Computed values

With DFT-PBEsol, we obtain for Cr2TaNbO8 (C222) a largest local spin magnetic moment μ_spin of 2.387 μB.

With DFT-PBE, we obtain for BaNiSe2 (R-3m) a largest local spin magnetic moment μ_spin of 1.185 μB.

Calculations on N substituting for O (N(O)) (2-fold site) in Au2O3 (Fdd2) (on 1 of 18 sublattice sites) with DFT-PBEsol (remark: doubtful) yield a largest local spin magnetic moment μ_spin of 0.625 μB.

Calculations on rutile-type VF2(0 0 1) surface (film thickness 8.2 Å) with DFT-HSE06 yield a largest local spin magnetic moment μ_spin of 2.730 μB.